| formula | symmetry | system | method | remark | result |
|---|---|---|---|---|---|
| RuMnTiHf | F4̄3m, no. 216 | - | r2SCAN | doubtful | density of states within about 0.4 eV of the Fermi energy 0.724 states/eV per atom; degree of spin polarisation around E_F -67.65 %; maximum local spin moment 1.687 Bohr magnetons; μ_orb of the most magnetic element 0.018 Bohr magnetons |
| Sn₃GeSi₁₀ | Cm, no. 8 | neutral Ge-on-Si antisite (GeSi) (site 2 of 10), 42-atom cell | r2SCAN | - | density of states within about 0.4 eV of the Fermi energy 0.084 states/eV per atom |